First-principles data

According to r2SCAN ΔSCF on r2SCAN+rVV10 geometries, a Mo atom (bonded to O and 4 Cl, and to F of the surface) of intact adsorbed MoOCl4 on fluorinated (-111) face of monoclinic-phase HfO2 carrying 18.3 fluorine atoms per square nanometer (0.76 nm⁻² coverage) (remark: not checked against measurements; the surface is metastable, as it has a lower form; less sure for a transition metal in a compound) has a core-level Mo 3d5/2 binding-energy shift (relative to Mo bonded to O and 4 Cl in gaseous MoOCl4) of -0.96 eV, an initial-state part of the Mo 3d5/2 shift (relative to Mo bonded to O and 4 Cl in gaseous MoOCl4) of -0.11 eV and a final-state (screening) part of the Mo 3d5/2 shift (relative to Mo bonded to O and 4 Cl in gaseous MoOCl4) of -0.85 eV.